DFT results

| Compound | Space group | Case | Theory | Remark | Lowest eigenvalue of the elastic dipole tensor in charge state -1, with the Fermi level at the VBM (positive for lattice expansion) [eV] | Intermediate principal value of the force dipole tensor (elastic dipole, positive for dilation of the crystal) in the -1 charge state, E_F at the valence band top [eV] | Maximum eigenvalue of the elastic dipole tensor P_ij for q = -1 and E_F = E_VBM (positive = expansive) [eV] |
|---|---|---|---|---|---|---|---|
| monoclinic HfO2 | P21/c | interstitial Cu, in its lowest form at each charge | DFT-HSE06 | not checked against measurements | 6.3 | 12.6 | 19.7 |